Simulation summary

Calculations on ordered MgSn$_{0.5}$Ge$_{0.5}$N$_{2}$ (I$\bar{4}$2m) with r2SCAN yield a total magnetic moment per atom of 0.00 Bohr magnetons per atom.

With r2SCAN, we obtain for CrVS$_{3}$ (P2$_{1}$/m) a total magnetic moment per atom of 0.00 Bohr magnetons per atom.

Calculations on Li$_{5}$Fe$_{5}$Cr$_{2}$O$_{12}$ (C2) with r2SCAN yield a total magnetic moment per atom of 0.00 Bohr magnetons per atom.

With r2SCAN, we obtain for Hf3MnFe8 (R3m) a total magnetic moment per atom of 1.59 Bohr magnetons per atom.

With r2SCAN, we obtain for Ta$_{3}$Mn$_{7}$FeAl (P3m1) a total magnetic moment per atom of 0.00 Bohr magnetons per atom.

Calculations on C15 LaRh$_{2}$ with r2SCAN yield a total magnetic moment per atom of 0.00 Bohr magnetons per atom.

Calculations on weinschenkite (YPO$_{4}$·2H$_{2}$O) with HSE06+D3 yield a total magnetic moment per atom of 0.00 Bohr magnetons per atom.

With r2SCAN, we obtain for Y$_{4}$Mg$_{3}$Tl (R$\bar{3}$m) a total magnetic moment per atom of 0.00 Bohr magnetons per atom.